compound & space group & case & functional & remark & A$_{iso}$(²⁹Si) [MHz] & b(²⁹Si) (A∥ = a + 2b) [MHz] \\
\hline
4H-SiC & P6$_{3}$mc, no. 186 & C-vacancy pair (CSi–VSi), 4H polytype, charge -2, spin 1, on the hexagonal site of Si and the quasi-cubic site of Si, about C1 symmetry, nucleus: Si with 4 C at 1.82 to 1.91 Å, 3.78 Å from the atom with the most spin & r2SCAN on HSE06 geometries & the isotropic part lacks core polarization & 14.0 & 0.36 \\
diamond cubic Si & Fd-3m, no. 227 & Fe at a substitutional site (FeSi), charge -1, spin 5/2, about Td symmetry, nucleus: Si with 3 Si at 2.34 Å and 1 Fe at 2.39 Å, 2.39 Å from the atom with the most spin, mean of 4 alike & r2SCAN on HSE06 geometries & the isotropic part lacks core polarization & -6.73 & -3.03 \\
low quartz (SiO$_{2}$) & - & As dopant on a Si site (AsSi), charge 0, spin 1/2, about C2 symmetry, nucleus: Si with 4 O at 1.61 to 1.63 Å, 3.13 Å from the atom with the most spin, mean of 2 alike & HSE & this charge is never the stable one; the isotropic part lacks core polarization & 0.40 & 0.28 \\